Crystal	Case	Method	Remark	Result
amorphous hydrogenated silicon carbonitride (a-SiCN:H) containing 39 at.% hydrogen (Si₃₆N₂₂C₂₈H₅₄ model)	one H2O molecule, solute at rest in its lowest-energy site in one amorphous cell, centred 2.09 Å from the nearest atom of the solute-free host, minimum solute–host separation r(H–N) = 1.90 Å	r2SCAN+rVV10	the glass is a bond-switching model; for the intact gas, which may also react with the glass	harmonic vibrational frequency of the guest's highest mode with the glass atoms frozen 3780 cm⁻¹; harmonic vibrational frequency of the guest's 2nd highest mode with the glass atoms frozen 3360 cm⁻¹; 3rd highest harmonic frequency of the guest (host atoms fixed) 1630 cm⁻¹; guest harm. vib. freq. (4th highest, glass fixed) 750 cm⁻¹; guest harm. vib. freq. (5th highest, glass fixed) 500 cm⁻¹; guest harm. vib. freq. (6th highest, glass fixed) 420 cm⁻¹
low-density amorphous SiO₂	one H2O molecule, solute at rest in its lowest-energy site in one amorphous cell, centred 2.45 Å from the nearest atom of the solute-free host, minimum solute–host separation r(H–O) = 2.06 Å	r2SCAN+rVV10	the glass is a bond-switching model	guest harm. vib. freq. (7th highest, glass fixed) 250 cm⁻¹; guest harm. vib. freq. (8th highest, glass fixed) 230 cm⁻¹; guest harm. vib. freq. (9th highest, glass fixed) 190 cm⁻¹
amorphous SiOCN with 11% H (modelled as Si40O40N18C10H14)	one CO2 molecule, at one cell's lowest site, centred 2.66 Å from the nearest atom of the undisturbed glass, closest contact O to H 2.09 Å, at rest	r2SCAN+rVV10	the glass is a bond-switching model; for the intact gas, which may also react with the glass	harmonic vibrational frequency of the guest's highest mode with the glass atoms frozen 2410 cm⁻¹; harmonic vibrational frequency of the guest's 2nd highest mode with the glass atoms frozen 1350 cm⁻¹; 3rd highest harmonic frequency of the guest (host atoms fixed) 640 cm⁻¹; guest harm. vib. freq. (4th highest, glass fixed) 620 cm⁻¹; guest harm. vib. freq. (5th highest, glass fixed) 150 cm⁻¹; guest harm. vib. freq. (6th highest, glass fixed) 120 cm⁻¹
amorphous SiO₂ with one OH group per six Si atoms (Si₃₆O₇₅H₆ model)	one triplet O2 molecule, single-cell bottleneck, center-to-nearest-atom distance 0.63 Å in the pristine glass, closest approach 1.97 Å between O and H, evaluated at the transition state	r2SCAN+rVV10	the glass is a bond-switching model; the search can miss sites where the gas takes an electron or reacts	harmonic vibrational frequency of the guest's highest mode with the glass atoms frozen 1630 cm⁻¹; harmonic vibrational frequency of the guest's 2nd highest mode with the glass atoms frozen 220 cm⁻¹; 3rd highest harmonic frequency of the guest (host atoms fixed) 190 cm⁻¹; guest harm. vib. freq. (4th highest, glass fixed) 80 cm⁻¹; guest harm. vib. freq. (5th highest, glass fixed) 60 cm⁻¹